DFT results

Within optB88-vdW//r2SCAN+rVV10, the reaction N-H* + HfCl4 → N-HfCl3* + HCl at a full inhibitor layer of aniline (bound by aniline + NH2* → C6H6N* + NH3; 3.8 per nm²), less one molecule per cell, on aminated monoclinic HfO2(001), with 3.8 bridging NH2 and 3.8 bridging OH per nm² (1.06 nm² cell) (remark: not checked against measurements; the slab has a lower form) is found to have an ETS − E(separated reactants) of -0.39 eV, an activation energy from the adsorbed state of 1.41 eV, a shift of the transition-state energy by the inhibitor, inhibited less uninhibited surface, each at its best site of 0.27 eV, a reaction energy with the products still adsorbed, referenced to the separated reactants of -0.83 eV and an overall reaction energy, separated reactants to separated products of -0.50 eV.
Within rev-vdW-DF2//r2SCAN+rVV10, the reaction [C6H6N]* + Si2Cl6 → Cl* + [C6H6N]Si(SiCl3)Cl2 at a full inhibitor layer of aniline (bound by aniline → C6H6N* + ½ H2; 4.5 per nm²) on clean TiN(100) surface (1.78 nm² supercell) (remark: not checked against measurements; its electronic state is in doubt; other bonds change too) is found to have a reaction energy with the products still adsorbed, referenced to the separated reactants of -0.56 eV.
(ethylcyclopentadienyl)(pyrrolyl)ruthenium adsorbed on a full inhibitor layer of (dimethylamino)trimethylsilane (bound by SiMe3(NMe2) + H* → SiC3H9* + C2H7N; 2.8 per nm²), less one molecule per cell, on amorphous SiO2 with 4.1 OH per nm² (1.45 nm² cell) was studied in r2SCAN+rVV10 (remark: one patch of a glass that a learned potential made; the slab has a lower form), where its minimum interatomic distance between C of the adsorbed molecule and H of the inhibitor layer equals 2.56 Å, its vertical distance of the precursor's Ru above the undisturbed layer's highest heavy atom equals 0.8 Å and its net Bader charge of the adsorbed molecule equals 0.01 e.
Within transition-state theory on optB88-vdW//r2SCAN+rVV10, tetrakis(dimethylamido)hafnium adsorbed on a full inhibitor layer of pinacolborane (bound by HBpin → BC6H12O2* + ½ H2; 2.7 per nm²) on clean W(110) surface (1.48 nm² supercell) (remark: not checked against measurements; with estimated vibrations) is found to have an Arrhenius parameter Ea of molecular desorption at 250 °C of 0.86 eV, a log10 of the molecular desorption rate constant in s⁻¹ at 150 °C of 8.8, a log10 of the molecular desorption rate constant in s⁻¹ at 250 °C of 10.8 and a log10 of the molecular desorption rate constant in s⁻¹ at 350 °C of 12.1.